Simulation summary

GGA-PBEsol run on TlAlZn6La8 (Fmm2) finished: density of states within about 0.4 eV of the Fermi level = 1.153 states/eV per atom
r2SCAN meta-GGA run on PdZr3Si3 (C2/m) finished: volume = 17 Å³ per atom
rVV10 run on C7H6N4O (P-1) (remark: doubtful) finished: electron effective mass = 5.49 electron masses
r2SCAN meta-GGA run on Pd8Mo (I4/mmm), +1.5% biaxial strain in the (001) plane finished: strain normal to the (001) plane = -1.991 %
DD-r2SCANH+SOC run on KCs2HTe2O8 (C2/m) finished: theoretical smallest direct gap = 7.363 eV
HSE06 hybrid DFT run on MoLa6O12 (R-3) finished: density = 6.175 g/cm³, mean distance to the nearest neighbour = 2.180 Å, lattice constant a = 10.26 Å, lattice constant c = 9.917 Å, mean distance from the La site to its 6 nearest neighbours = 2.450 Å
GGA-PBEsol run on NiCo4Ge2 (R-3m) finished: volume = 12 Å³ per atom
GGA-PBEsol run on HfSnO4 (Cc) finished: electron effective mass = 0.99 electron masses